Crystal; Symmetry; Case; Theory; Remark; Result
low quartz (SiO2); -; N–As complex (N_O–As_Si), charge +1, C1 symmetry, local vibrational mode: the only one, an asymmetric Si-N-As stretch, in a phonon gap; r2SCAN meta-GGA; -; "fraction of the mode's kinetic energy localized on the defect's N atom 0.75; mode KE fraction on one Si (1.76 Å from defect N) 0.10; fractional contribution to the kinetic energy of the mode from one arsenic atom located 1.76 Å from the defect nitrogen 0.06; angle between the c axis and the displacement of the defect N atom 54 deg"
monoclinic HfO2; P21/c; P on Hf's site, charge -1, C1 symmetry, local vibrational mode: the only one; r2SCAN meta-GGA; may lie within the host's longitudinal optical band; "fractional contribution to the kinetic energy of the mode from one oxygen atom located 1.65 Å from the defect phosphorus 0.33; fractional contribution to the kinetic energy of the mode from one oxygen atom located 1.66 Å from the defect phosphorus 0.32; fraction of the mode's kinetic energy localized on the defect's P atom 0.14; fractional contribution to the kinetic energy of the mode from one oxygen atom located 1.69 Å from the defect phosphorus 0.08"